DFT results

Q: What does SevenNet-l3i5 (machine-learned potential) give for Mn3Co4Pb (space group P4/mmm) (remark: doubtful: it relaxed to a cell whose proportions differ from the given one's by over 8%)?
A: The bulk modulus is 130 GPa.

Task: estimate the MACE-MPA-0 (machine-learned potential) result for Ag2Co2TiSe6 (space group P-31m) (remark: without LO-TO splitting).
Answer: highest zone-center phonon frequency 210 cm-1

Task: estimate the MACE-MPA-0 (machine-learned potential) result for In3GaNAs3 (space group R3m, rhombohedral).
Answer: formation energy 0.03 eV/atom

Task: estimate the optPBE-vdW result for L12 TiPd3 ((111) plane strained biaxially by -2%).
Answer: density of states within about 0.2 eV of the Fermi level 0.639 states/eV per atom, mean Fermi velocity 2.036 10⁵ m/s, energy relative to the unstrained cell 14.70 meV/atom and mean in-plane stress, positive in tension -8.027 GPa

Task: estimate the r²SCAN result for SrLiSn (space group P-6m2, hexagonal).
Answer: formation energy -0.60 eV/atom

Task: estimate the PBEsol result for Au2CdGeS4 (space group Amm2, orthorhombic).
Answer: formation energy -0.13 eV/atom

Task: estimate the HISS result for Ti2ZrMoSe8 (space group C2/m, monoclinic) ((100) in-plane biaxial strain of +3%, no out-of-plane cell relaxation).
Answer: largest spin moment on one atom 1.997 μB

Q: What does PBEsol give for Ca2Ni3PdGe2P2 (space group C2) (on the lattice of Ca2PdRh3Ge2P2)?
A: The density of states within about 0.2 eV of the Fermi level is 0.595 states/eV per atom.